Computed values

r2SCAN on HSE06 geometries run on 4H-SiC [No. 186], B on the C site paired with a C self-interstitial, 4H polytype, charge 0, spin 1/2, on the quasi-cubic site of C, about Cs symmetry, nucleus: C with 4 Si at 1.84 to 1.91 Å, 2.62 Å from the atom with the most spin, mean of 2 alike (remark: this charge is never the stable one; in a test radical the isotropic part was over 25% off the all-electron value) finished: isotropic ¹³C hyperfine coupling a = 22.0 MHz, axial ¹³C hyperfine coupling b (A∥ = a + 2b) = 2.93 MHz